- gaseous CrI, name: chromium monoiodide: ωB97X-D3(BJ) d(Cr–I) 2.539 Å